Simulation summary

With phonons alone in r2SCAN, at 300 K, we obtain for tetragonal Ti₂TcRu intermetallic in P4/mmm a r2SCAN electron mean free path at 300 K of 11.9 nm.
Calculations on tetragonal barium palladium phosphide BaPd₂P₂ in I4/mmm with r2SCAN, from the optical spectrum yield a free-carrier plasma frequency ωp of 4.73 eV.
With r²SCAN, we obtain for tetragonal Be₂SiSe₄ in I4̄ a mean atomic volume of 20.1 Å³ per atom.
Calculations on tetragonal Mg₂Rh intermetallic in P4/mmm with r²SCAN yield a ρ_calc of 4.31 g/cc, a cohesive energy (E_coh) of 3.30 eV atom⁻¹ and a D(EF) of 0.333 per eV per atom.
With r²SCAN, we obtain for Li2CuSb in F-43m a ρ_calc of 5.30 g/cc, a decomposition energy (negative if stable) of 27 meV per atom and a cohesive energy (E_coh) of 2.87 eV atom⁻¹.
Calculations on tetragonal lead zinc oxide PbZnO₂ in P4mm with r²SCAN yield a mean atomic volume of 17.3 Å³ per atom.
Calculations on tetragonal La₂TaON₃ in I4mm with r²SCAN yield a mean atomic volume of 14.9 Å³ per atom.
Calculations on orthorhombic Ba₂SrSbN in Cmcm with r2SCAN+rVV10 yield a calculated VBM–CBM gap of 0.99 eV.
Calculations on orthorhombic technetium arsenide TcAs in Pnma (compare: mixture) with RPBE yield a RPBE equilibrium volume of 15.74 Å³ per atom and a RPBE enthalpy of formation ΔHf at 0 K of -0.125 eV atom⁻¹.
With r²SCAN, we obtain for orthorhombic cesium zinc chloride CsZnCl₃ in Amm2 a calculated smallest valence-to-conduction band separation at the same k-point of 4.30 eV.
With derived from a calculation of effective masses (r2SCAN on HSE06+D3's structure, without spin-orbit coupling), we obtain for Sc2CBr2 in P-3m1 a r2SCAN limited electron DOS effective mass of 1.71 m_e.
Calculations on orthorhombic TiOCl₂ (titanium(IV) oxychloride) in Imm2 with r²SCAN yield a high-frequency relative permittivity of 4.17.
With HSE06, we obtain for trigonal potassium gold sulfide KAu₃S₂ in P3̄m1 a calculated smallest valence-to-conduction band separation at the same k-point of 2.76 eV.
With r²SCAN, we obtain for AlSiF7 in Imma a net spin moment of 0.00 μB/atom.
With r2SCAN+rVV10, we obtain for cubic cesium rubidium fluoride CsRbF₂ in Fm3̄m an enthalpy of formation of -2.86 eV atom⁻¹.
Calculations on orthorhombic lithium manganese bromide Li₂MnBr₄ in Cmmm with r2SCAN+U yield a mean atomic volume of 23.9 Å³ per atom.
With r2SCAN+rVV10, we obtain for Cs2Pd3Bi3 in P-6m2 a ρ_calc of 7.48 g/cc, a decomposition energy (negative if stable) of 61 meV per atom, a cohesive energy (E_coh) of 3.18 eV atom⁻¹ and a D(EF) of 0.49 per eV per atom.
With r2SCAN+rVV10, we obtain for hexagonal Be₇P₂Se₄ in P6₃/mmc a ρ_calc of 3.58 g/cc, a decomposition energy (negative if stable) of 56 meV per atom and a cohesive energy (E_coh) of 4.12 eV atom⁻¹.
Calculations on beta-platinum(IV) oxide in Pnnm (temperature: 300) with r²SCAN yield a 4-phonon to total scattering rate ratio for heat-carrying modes (phonon BTE, r2SCAN, 300 K) of 3 % and a phonon MFP at 50% of cumulative κL at 300 K from the Boltzmann transport equation with r2SCAN of 154.1 nm.
With r2SCAN+rVV10, we obtain for monoclinic CsBrCl₄ in C2/m a net spin moment of 0.00 μB/atom.
With r²SCAN, we obtain for orthorhombic TlReO₄ (thallium(I) perrhenate) in Cmc2₁ (spin-unpolarized) an enthalpy of formation of -1.64 eV atom⁻¹.
With r2SCAN+rVV10, we obtain for orthorhombic InOCl (indium oxide chloride) in Pmmn an electron effective mass for density of states calculations of 0.35 m_e, an electron effective mass in the lightest direction of 0.30 m_e, a maximum directional electron effective mass of 0.43 m_e, a CB to CB+1 separation ΔE at the CBM k-point of 2.74 eV, a m*_DOS,h of 6.15 m_e and a lowest hole effective mass in any crystal direction of 0.74 m_e.
Calculations on tetragonal NHF₆ in I4̄2m with r2SCAN+rVV10 yield an enthalpy of formation of -0.71 eV atom⁻¹.
With a calculation of effective masses (r2SCAN on HSE06's structure, without spin-orbit coupling), we obtain for orthorhombic PtGeS in Pca2₁ a mean hole effective mass mh* of 0.42 m_e, an electron effective mass for density of states calculations of 0.69 m_e, an electron effective mass in the lightest direction of 0.22 m_e, a maximum directional electron effective mass of 0.38 m_e, a CB to CB+1 separation ΔE at the CBM k-point of 0.64 eV and a m*_DOS,h of 1.21 m_e.
Calculations on orthorhombic yttrium aluminum silicide Y₂AlSi₂ in Immm (wavelength: 300, thickness: 10) with PBE yield a minimum plasma energy over polarizations of 2.98 eV, a power reflection coefficient at 300 nm of 54 %, a −ε1/ε2 at 300 nm of 0.28, a CIELAB L* of 77, a CIE a* of 1 and a color coordinate b* of 2.
Calculations on cubic sodium strontium iridium hydride NaSrIrH₆ in F4̄3m with r²SCAN yield a calculated VBM–CBM gap of 3.75 eV.
Calculations on rhombohedral holmium magnesium antimonide Ho₃Mg₂Sb₄ in R3̄m (element: Mg) with r²SCAN yield a mean screening shift of the Mg 2p3/2 core level of 0.34 eV.
Calculations on trigonal lutetium scandium lead telluride Lu₃ScPb₂Te₂ in P3m1 with PBEsol yield a product λ⟨ω²⟩ of EPC constant and mean square phonon frequency of 33 meV² and an Allen–Dynes logarithmic average frequency of 10.7 meV.
Calculations on cubic strontium iridium silicide SrIrSi in P2₁3 with PBEsol with the coupling to phonons yield a Sommerfeld constant γ of 16.98 mJ/(mol K²).
With rev-vdW-DF2, we obtain for orthorhombic Y₂Se₃Br in Immm a mean atomic volume of 27.9 Å³ per atom.
Calculations on γ-silver(I) iodide with an optimally tuned hybrid (PBE-based, with a spin-orbit correction) yield a calculated Eg^dir − Eg (optimally tuned hybrid) of 0.00 eV.
With r2SCAN+rVV10, we obtain for rhombohedral lead niobium sulfide Pb₂NbS₂ in R3m a ρ_calc of 8.12 g/cc, a decomposition energy (negative if stable) of 37 meV per atom, a cohesive energy (E_coh) of 4.64 eV atom⁻¹ and a D(EF) of 0.36 per eV per atom.